First-principles data

[r²SCAN] FeNi4In5 [#123]: average DOS within approximately ±0.2 eV of the Fermi level = 0.499 states/eV per atom, maximum site-projected spin moment = 2.724 μB
[r²SCAN] Mg3Pd4Sn2 [P-3m1]: average DOS within approximately ±0.2 eV of the Fermi level = 0.286 states/eV per atom
[GGA-PBEsol] hexagonal tantalum disilicide, -0.75% (0001) biaxial strain: average DOS within approximately ±0.2 eV of the Fermi level = 0.379 states/eV per atom, energy difference ΔE with respect to the unstrained lattice = 2.368 meV atom⁻¹, avg. in-plane stress (+ = tension) = -3.448 GPa
[GGA-PBEsol] Pd3Pt2Ni3 [R3m], at 16 GPa: average DOS within approximately ±0.2 eV of the Fermi level = 1.518 states/eV per atom, spin polarisation near the Fermi level = -49.08 %, maximum site-projected spin moment = 0.788 μB